{"compound": "amorphous In-Ga oxide (In:Ga = 1:5)", "system": "O atom (bonded to 2 In and 1 Ga; 3.79 Å from the defect) at interstitial H (charge -1; as H on metal; nearest metals Ga at 1.5 Å, Ga at 2.2 Å, Ga at 2.6 Å, Ga at 3.2 Å and Ga at 3.3 Å)", "method": "LAK on r²SCAN geometries", "remark": "such values missed their lab check; a learned potential made the glass; usually not the lowest form at this charge; the sign means little, as η is near 1", "quadrupole coupling C_Q of ¹⁷O [MHz]": -3.72}